{"compound": "β-silicon nitride", "system": "O_{i}–O_{i} complex, charge -1, spin 1/2, about C1 symmetry, nucleus: N with 1 N at 1.36 Å and 2 Si at 1.71 to 2.14 Å, part of the defect and with the most spin", "method": "r²SCAN on HSE06 geometries", "quadrupole coupling eQVzz/h of ¹⁴N [MHz]": -4.59, "net spin on the atom (in its Voronoi cell) [electrons]": 0.669}